DFT results

Within DFT (PBEsol), Rb₂SnH₅F in I4mm (ε = +2.25% along [100], all other strain components zero) is found to have a threshold energy for strong absorption (10 per micrometer) of 4.358 eV, a R at 589 nm of 9.443 %, a refractive index n (λ = 589 nm) of 1.887, a k at 589 nm of 0.000, a refractive index n (λ = 193 nm) of 1.894 and a k at 193 nm of 1.316.